## polar orthorhombic (Pca21) ZrO2 with Sr on 3.12% of the cation sites and compensating vacancies on 1.56% of the O sites, (001) film at +1% biaxial strain, one quasi-random Zr31SrO63 cell, single domain, axis 1 the long one and 3 along the polarization as counted from fluorite
r²SCAN results
remark: not checked against measurements
C$_{11}$: 281 GPa
C$_{22}$: 352 GPa
C$_{33}$: 348 GPa
C$_{23}$: 111 GPa
C$_{13}$: 82 GPa
C$_{12}$: 97 GPa

## a-InGaZnO$_4$ model prepared by cooling at 3 K/ps, O atom (bonded to 1 In, 1 Ga and 1 Zn; 3.81 Å from the defect) at an O vacancy holding two H (charge +2; as one H on metal and a hydroxyl; the missing O was bonded to 2 In, 1 Ga and 1 Zn; nearest metals Ga at 1.9 Å, Zn at 2.1 Å, In at 2.3 Å, In at 2.5 Å and Zn at 3.3 Å)
r²SCAN results
remark: not checked against measurements; a learned potential made the glass; without the cell's charged background, about 0.2 eV higher per unit of positive charge; with the core hole its sign may differ
O 1s binding energy shift in the initial-state approximation, relative to the O mean in the pristine film: 0.21 eV
O 1s binding energy shift in the initial-state approximation, relative to the same atom without the defect: 0.10 eV

## the gas-phase reaction [Mg(NCO)2]2 → 2 Mg(NCO)2
a collision-limit estimate on ωB97M-V//PBE0-D3(BJ) results
remark: not checked against measurements
upper-limit estimate of log10(k$_∞$ / s⁻¹) at T = 200 °C: -4.9
upper-limit estimate of log10(k$_∞$ / s⁻¹) at T = 300 °C: -1.0
upper-limit estimate of log10(k$_∞$ / s⁻¹) at T = 400 °C: 1.7

## reaction SiC* → C* + Si* on Si-terminated MnP-type RhSi(011) (axes b < a < c)
harmonic transition-state theory on RPBE//rev-vdW-DF2 results
remark: the surface itself rearranges
log10(k$_1$/s⁻¹), forward step, T = 200 °C: 12.1
log10(k$_1$/s⁻¹), forward step, T = 300 °C: 12.2
log10(k$_1$/s⁻¹), forward step, T = 400 °C: 12.3

## gaseous RhF⁺, quartet, cation of: rhodium monofluoride
PBE0-D3(BJ)//ωB97X-D3(BJ) results
remark: the doublet is spin-contaminated, so the true gap may differ much
electronic energy of the doublet relative to the quartet: 0.42 eV

## gaseous PtMe3(OH), name: hydroxotrimethylplatinum
ωB97M-V//ωB97X-D3(BJ) results
Pt 5d contribution to the orbital from which the electron is removed in vertical ionisation: 47 %
O 2p contribution to the orbital from which the electron is removed in vertical ionisation: 31 %
C 2p contribution to the orbital from which the electron is removed in vertical ionisation: 9 %
H 1s contribution to the orbital from which the electron is removed in vertical ionisation: 5 %
r$_{rms}$ of the orbital vacated on vertical ionisation: 1.7 Å

## the gas-phase reaction H2O + SiH(NH2)3 → H2 + Si(OH)(NH2)3, second reactant: a molecular model of a hydride on nitride; surface modeled: silicon nitride
transition-state theory with Eckart tunneling on PBE0-D3(BJ)//ωB97X-D3(BJ) results
remark: not checked against measurements
log10 of the high-pressure-limit rate constant (cm³ molecule⁻¹ s⁻¹) at 100 °C: -29.9
log10 of the high-pressure-limit rate constant (cm³ molecule⁻¹ s⁻¹) at 200 °C: -26.6
log10 of the high-pressure-limit rate constant (cm³ molecule⁻¹ s⁻¹) at 300 °C: -24.3
log10 of the high-pressure-limit rate constant (cm³ molecule⁻¹ s⁻¹) at 400 °C: -22.8

## ion-pair dissociation of gaseous Sn(SH) into Sn⁺ and SH⁻ by electron impact
ωB97M-V//ωB97X-D3(BJ) results
remark: not checked against measurements
thermochemical onset at 0 K: 7.74 eV

## gaseous Ga(NEt2)2⁺, singlet, cation of: bis(diethylamido)gallium
ωB97X-D3(BJ) results
energy of zero-point vibrations: 7.614 eV

## gaseous BiCl2, name: bismuth dichloride
ωB97M-V without VV10//ωB97X-D3(BJ) results
total dipole moment: 3.66 D

## gas-phase reaction SI → S + I
ωB97M(2)//PBE0-D3(BJ) results
remark: not checked against measurements; spin-orbit coupling is treated only roughly
reaction enthalpy for bond cleavage at 298 K: 210.4 kJ/mol

## silicon, vanadium in an interstitial position, charge +2, spin 3/2, about Td symmetry, nucleus: Si with 4 Si at 2.35 to 2.36 Å, 4.53 Å from the atom with the most spin, mean of 12 alike
HSE results
∫(ρ↑ − ρ↓) dV over the atom's Voronoi cell: -0.002 electrons
integrated p spin density inside the atomic PAW sphere: -0.003 electrons
integrated d spin density inside the atomic PAW sphere: 0.001 electrons

## cubic scandium oxide, O vacancy defect, in its lowest form at each charge
r²SCAN results
remark: not checked against measurements
relaxation volume of the defect with charge 0: 0.2 Å3
lowest (most negative or least positive) strain derivative of the formation energy among defect orientations, (001) biaxial tension, q = 0: -10 meV/%
(dE_f/dε_∥)_max over orientations, (001) biaxial strain, tension positive, q = 0: 7 meV/%
minimum ∂E$_{form}$/∂ε over orientations, uniaxial tension along [110] with lateral relaxation, charge state 0: -10 meV/%
rate of change of the formation energy with uniaxial-stress tensile strain along [110], q = 0, highest value over orientations: 3 meV/%

## a-Nb$_2$O$_5$, one H2 molecule
r2SCAN+rVV10 results
remark: not checked against measurements; a learned potential made the glass
5-cell median of the bottleneck energy on the easiest permeation path through the glass, relative to the permeant in vacuum: 0.70 eV
E$_{top}$ − E$_{gas}$ for permeation, ZPE included (highest point of the easiest path through the glass above the free-gas level, 5-cell median): 0.84 eV
diffusion energy barrier ΔE$_{diff}$ (top of the easiest pathway through the glass, with the lowest-energy site as zero), median value for 5 cells: 0.86 eV
migration energy E$_m$ including zero-point energy (highest point of the easiest path across the glass, relative to the most stable site, 5-cell median): 0.89 eV

## polar orthorhombic (Pca21) ZrO2 with Al on 6.25% of the cation sites, Ga on 6.25% of the cation sites and compensating vacancies on 3.12% of the O sites, stress-free, one quasi-random Zr28Al2Ga2O62 cell, single domain, axis 1 the long one and 3 along the polarization as counted from fluorite
r2SCAN+rVV10 results
remark: not checked against measurements; the polar phase is strongly distorted
piezoelectric charge constant d33: -2.0 pm/V
piezoelectric charge constant d31: 1.0 pm/V
piezoelectric charge constant d32: -3.7 pm/V
piezoelectric charge constant d15: -1.6 pm/V
piezoelectric charge constant d24: 13.7 pm/V
film piezoelectric modulus d33,f under substrate clamping, along c: -3.25 pm/V

## Σ5 (310)[001] symmetric tilt grain boundary in bcc V
LDA + Landauer transport results
remark: the same calculation in r2SCAN missed its lab check; its magnetic state is unsure; may not be converged
spin-up specific resistance: 1.02 fΩ m²
spin-down specific resistance: 1.02 fΩ m²

## bare (111) face of iridium, reaction RuO4 → RuO3* + O*, 1.02 nm² cell
r2SCAN+rVV10 results
remark: not checked against measurements
ΔE$_{rxn}$ (separated reactants → adsorbed products): -3.47 eV

## wurtzite ZnO with Sr on 8.33% of the cation sites, stress-free, one quasi-random Zn44Sr4O48 cell
r²SCAN results
remark: not checked against measurements
a-axis length: 3.297 Å
cell parameter c: 5.259 Å

## alpha-alumina, Y-for-Al substitution, charge 0, atom: O with 3 Al at 1.81 to 1.95 Å and 1 Y at 2.06 Å, 2.1 Å from the defect
PBEsol ΔSCF on r2SCAN geometries results
remark: such values missed their lab check
E$_B$(O 1s) − E$_B$(O 1s, perfect crystal): -0.28 eV

## gallium nitride, W in an interstitial position, in its lowest form at each charge
DD-r2SCAN results
remark: not checked against measurements
relaxation volume (charge state +2, electron reservoir at the VBM): 22.6 Å3
relaxation volume for q = +2, E$_F$ at the CBM: 34.7 Å3
dΔE_f/dε for (001) in-plane biaxial strain (positive in tension), q = +2, ε$_F$ = 0 at the VBM: -311 meV/%
minimum ∂E$_{form}$/∂ε over orientations, uniaxial tension along [100] with lateral relaxation, charge state +2, Fermi level at E$_v$: -136 meV/%
strain coefficient of the formation energy (tension positive) for uniaxial loading along [100] with free lateral relaxation, most positive over orientations, charge +2, Fermi level at E$_V$: -89 meV/%

## the reaction Si2H6* → SiH3SiH2* + H* on Mo(110) precovered with 10.7 O per nm², 1.12 nm² cell
harmonic transition-state theory on RPBE//rev-vdW-DF2 results
remark: the layer rearranges into a higher form than its reference, and a lower one may exist; an adsorbate has partly split; an adsorbed state may be short-lived; it may split as it lands; the layer has a lower arrangement that the search missed; the barrier may be too low, as DFT didn't follow the whole path; the reactant is unbound in this method, so this means little
log10(k$_1$/s⁻¹), forward step, T = 200 °C: 10.0
log10(k$_1$/s⁻¹), forward step, T = 300 °C: 10.7
log10(k$_1$/s⁻¹), forward step, T = 400 °C: 11.2

## aqueous-phase F⁻ attack that cleaves the Si–N bond of the SiN_x model cluster SiH(OH)$_2$-NHSiH$_3$, 3 further explicit waters, etchant at 1 mol/L, associative path
B3LYP-D4/C-PCM results
remark: this method missed its lab check; ωB97M-V's Si-N barriers are far below those from measured etch rates
free energy rise between the two structures that determine the ωB97M-V barrier (25 °C): 73.5 kJ/mol

## halite-type Al$_{0.67}$Sc$_{0.33}$N with lutetium replacing 16.7% of the host cations, stress-free, one quasi-random Al24Sc16Lu8N48 cell
GGA-PBEsol results
remark: the same calculation in r2SCAN+rVV10 missed its lab check
energy relative to the wurtzite phase: -7.3 meV per formula unit

## amorphous Ga-Zn-O with Ga:Zn = 1:5, Zn atom (bonded to 4 O; 2.62 Å from the defect) at interstitial H (charge +1; as a hydroxyl; nearest metals Zn at 2.4 Å, Zn at 2.5 Å, Zn at 2.5 Å, Zn at 2.6 Å and Zn at 2.6 Å)
r²SCAN results
remark: such values missed their lab check; a learned potential made the glass
⁶⁷Zn quadrupole coupling constant (C_Q): 28.5 MHz
quadrupolar asymmetry: 0.22